First-principles data

compound & space group & case & method & remark & result \\
\hline
triclinic In₂SnS₅ & #1 & - & r²SCAN & - & lowest optical phonon at the zone centre (negative if imaginary) 40.17 cm⁻¹ \\
tetragonal AlB₄N₅ & #119 & - & r²SCAN & - & lowest optical phonon at the zone centre (negative if imaginary) 256.9 cm⁻¹ \\
monoclinic AlNbO₄ & #13 & (100)-plane biaxial strain: -2% & r²SCAN & - & lowest optical phonon at the zone centre (negative if imaginary) 155.8 cm⁻¹; mean electronic relative permittivity 4.673; long-wavelength refractive index (mean over directions) 2.162 \\
tetragonal AgInS₂ & - & +2% [100] uniaxial strain & HISS & - & lowest optical phonon at the zone centre (negative if imaginary) 41.80 cm⁻¹ \\
orthorhombic Ga₃AlN₂Sb₂ & #25 & - & HSE06 & - & lowest optical phonon at the zone centre (negative if imaginary) 44.57 cm⁻¹ \\
cubic BeZn₃Te₄ & #215 & +3% (001) biaxial strain, out-of-plane dimension fixed & r²SCAN & - & lowest optical phonon at the zone centre (negative if imaginary) 62.37 cm⁻¹; mean electronic relative permittivity 7.637; long-wavelength refractive index (mean over directions) 2.764 \\
tetragonal Pd₃Cd₂ & #139 & - & PET-OMat-S (machine-learned potential) & - & lowest optical phonon at the zone centre (negative if imaginary) 85.02 cm⁻¹ \\
orthorhombic NbCu₂ & #71 & - & PET-MAD-S 1.6 (machine-learned potential) & doubtful: it relaxed to a cell whose proportions differ from the given one's by over 8% & lowest optical phonon at the zone centre (negative if imaginary) 164.1 cm⁻¹ \\